transition-state theory on ωB97M-V//r²SCAN+rVV10 run on β-Si3N4(0001) with 6.0 NH2 and 6.0 NH per nm², reaction N-H* + SiPh(OMe)3 → N-SiPh(OMe)2* + MeOH (first ligand exchange), 1.50 nm² cell (remark: r2SCAN+rVV10 missed its lab check on barriers; a higher saddle may lie on the way) finished: log10 of the rate constant in s⁻¹ from the adsorbed state at 100 °C = -2.2, log10 of the rate constant in s⁻¹ from the adsorbed state at 200 °C = 0.8, log10 of the rate constant in s⁻¹ from the adsorbed state at 300 °C = 2.8, log10 of the rate constant in s⁻¹ from the adsorbed state at 400 °C = 4.2
transition-state theory on rev-vdW-DF2//r²SCAN+rVV10 run on Si(100) 2×1 with both atoms of every dimer bearing one H, etch step (*Si)2(*SiH)GeF + HF(g) + H2O(g) → (*Si)2GeF2 + *SiH2 + H2O(g) (HF breaking the Ge-Si dimer bond, with H2O as the proton's relay; Ge in place of the reacting Si atom), periodic surface cell, 1.18 nm² in area (remark: r2SCAN+rVV10 missed its lab check on barriers) finished: log10 of the rate constant (s⁻¹) from the adsorbed state at 25 °C = -11.9, log10 of the rate constant (s⁻¹) from the adsorbed state at 250 °C = -1.8, log10 of the rate constant (s⁻¹) from the adsorbed state at 600 °C = 3.5